NiCu₂ [Cmcm, No. 63] was studied in AM05, where its ΔE_f equals 0.02 eV per atom.
Within optB88-vdW, gamma-tellurium dioxide [P2₁2₁2₁, No. 19] (applied [010]–[100] shear of +2.25%) (remark: doubtful) is found to have an electron band mass of 0.73 m0.
GaAl₂PAs₂ [Imm2, No. 44] ((100) in-plane biaxial strain of -3%) was studied in PBEsol, where its maximum first-shell bond length around arsenic equals 2.429 Å and its strain along the (100) plane normal equals 2.095 %.
zirconium(IV) sulfide [Fd-3m, No. 227] was studied in r2SCAN, where its ΔE_f equals -1.80 eV per atom. Measurements on ZrS2 (hexagonal, P-3m1) find a formation enthalpy of -577.4 kJ/mol (298 K).
Within PET-OMat-S (machine-learned potential), Mg₂CoSn [P6₃/mmc, No. 194] is found to have a ΔE_f of -0.11 eV per atom.
Cd6ZnS2Se5 [R3m] (-3.6% biaxial strain in the (0001) plane, other dimensions held) was studied in PET-OMat-S (machine-learned potential), where its strain-induced change in total energy equals 26.85 meV/atom and its average in-plane stress (tensile positive) equals -4.606 GPa.
Within LDA, Hf₂TaVCr₈ [P-4m2, No. 115] is found to have a density of electronic states g(E) within roughly 0.4 eV on either side of the Fermi level of 0.818 states/eV per atom.
ZrRhPdAg [Pmmm, No. 47] was studied in PBEsol, where its wavenumber of the lowest-lying optical phonon at the Brillouin zone centre (negative if imaginary) equals 131.2 cm^-1.
CoPt₂Pd [P4/mmm, No. 123] was studied in WC, where its net magnetic moment μ equals 0.69 μB per atom.
GaBiSe₂ [R-3m, No. 166] was studied in LDA (remark: without LO-TO splitting), where its highest Γ-point phonon frequency equals 142 cm^-1.
ordered In₀.₇₅Ga₀.₂₅SbSeTe₂ [Pm, No. 6] was studied in PET-OMAD-S+D3(BJ) (machine-learned potential), where its ΔE_f equals -0.22 eV per atom.
zinc metasilicate ilmenite (+1.2% strain applied along the [0001] axis) was studied in r2SCAN, where its strain-induced change in total energy equals 1.090 meV/atom and its axial stress under uniaxial loading (tensile positive) equals 3.443 GPa.
Within PBEsol, Zn₃STe₂ [I2₁2₁2₁, No. 24] is found to have a density of electronic states g(E) within roughly 0.4 eV on either side of the Fermi level of 0.052 states/eV per atom and an energy relative to the C222 ordering of 7.061 meV/atom.
Cs₂PbF₂Br₄ [C2/m, No. 12] was studied in SevenNet-0+D3(BJ) (machine-learned potential) (remark: doubtful: it relaxed to a cell whose proportions differ from the given one's by over 8%; without LO-TO splitting), where its highest Γ-point phonon frequency equals 334 cm^-1.
Ni₅PdIn₉ [P31m, No. 157] was studied in HSE06, where its calculated band-gap energy equals 0.00 eV.
Within r2SCAN, Zn₃Hg₃Se₅Te [C2/m, No. 12] is found to have a density of electronic states g(E) within roughly 0.4 eV on either side of the Fermi level of 0.258 states/eV per atom.